DFT results

compound  symmetry  case  theory  remark  result  lab value
MgGeO3 (magnesium metagermanate)  C2/m, monoclinic  -  RPBE  -  energy of formation -1.89 eV/atom  MgGeO3 (phase not stated): formation enthalpy = -2.5046 eV/atom (298 K)
CGe3  R3m, rhombohedral  -  PET-OMAD-S (machine-learned potential)  -  energy of formation 0.51 eV/atom  -
HfSe6TiZr  P3m1, trigonal  Sb substitutional on Zr, sublattice concentration 1/4  PET-OMAD-S (machine-learned potential)  doubtful: it includes the strain energy of another functional's geometry  substitution energy 3.99 eV  -
WMoSe2Te2  P-6m2  S substituting for Se, 1 in 8  DFT-LDA  doubtful: it includes the strain energy of another functional's geometry  substitution energy -0.56 eV  -
MgS5Zn4  I-4, tetragonal  -  GGA-PBEsol  -  shear modulus (Hill average) 29.75 GPa; Young's modulus (Hill average) 78.75 GPa; elastic constant C11 106.7 GPa; elastic constant C12 53.82 GPa; elastic constant C13 62.48 GPa  -
In2PSb(11-20) slab  R3m, rhombohedral  4.4 Å thick film  GGA-PBEsol  -  surface energy 0.40 J/m2  -
Se4SnZr  -  atomically thin sheet  GGA-PBEsol  -  work function 5.73 eV  -
marcasite-type ruthenium diantimonide(100) slab  -  12.0 Å thick film  PET-OMat-S (machine-learned potential)  -  surface energy 1.56 J/m2  -